Simulation summary

Calculations on hexagonal Ti4GeN2S (#187) with r²SCAN yield an electrons per atom (filled shells, N 2p) of 4.1, a band centre from the Fermi level (filled shells, N 2p) of -5.69 eV, an electrons per atom (filled shells, S 3p) of 4.6 and a band centre from the Fermi level (filled shells, S 3p) of -5.55 eV. Calculations on hexagonal LaYZn2Ge2 (lanthanum yttrium zinc germanide) (#194) with r²SCAN yield an electrons per atom (filled shells, La 5d) of 2.2, a band centre from the Fermi level (filled shells, La 5d) of -2.45 eV, an electrons per atom (filled shells, La 4f) of 0.2, a band centre from the Fermi level (filled shells, La 4f) of -1.67 eV, an electrons per atom (filled shells, Y 4d) of 2.4 and a band centre from the Fermi level (filled shells, Y 4d) of -2.34 eV. Calculations on orthorhombic Sr-Ni-Zn-Ga compound SrNiZn2Ga (#44) with r²SCAN yield an electrons per atom (filled shells, Ga 4p) of 3.2 and a band centre from the Fermi level (filled shells, Ga 4p) of -2.35 eV. Calculations on cubic Rb4KHg3F12 (rubidium potassium mercury fluoride) (#229) with r²SCAN yield an electrons per atom (filled shells, Rb 4p) of 6.0, a band centre from the Fermi level (filled shells, Rb 4p) of -9.11 eV, an electrons per atom (filled shells, K 3p) of 6.0, a band centre from the Fermi level (filled shells, K 3p) of -10.73 eV, an electrons per atom (filled shells, Hg 5d) of 9.8 and a band centre from the Fermi level (filled shells, Hg 5d) of -4.68 eV.